Calculated properties

| crystal | case | method | remark | initial-state O 1s binding-energy shift (relative to its element's mean in the defect-free film) [eV] | initial-state O 1s binding-energy shift (relative to the same atom without the defect) [eV] |
|---|---|---|---|---|---|
| low-density non-crystalline InGaZnO4 (mass density 5.24 g/cm³) | O atom (bonded to 3 Ga; to 3 Ga and 1 Zn without the defect; 3.61 Å from the defect) at an O vacancy (charge +2; the missing O was bonded to 2 In and 2 Zn; nearest metals In at 2.4 Å, Zn at 2.4 Å, Zn at 2.5 Å, In at 2.7 Å and Ga at 3.4 Å) | r²SCAN | not checked against measurements; a learned potential made the glass; without the cell's charged background, about 0.2 eV higher per unit of positive charge; with the core hole its sign may differ | 0.93 | 0.06 |